RPBE gives a neutral missing nitrogen atom (site 3 of 6) in AlGa3In2N6 (P3m1) (simulation box of 48 atoms) (remark: doubtful) a net spin magnetic moment per cell of 0.250 μB and a highest spin moment of any atom of 0.028 μB.
DFT-PBE gives InBP2 (11-20) (R3m) (3.6 Å thick) (remark: doubtful: it includes the strain energy of another functional's geometry) a surface formation energy of 0.1 J m⁻².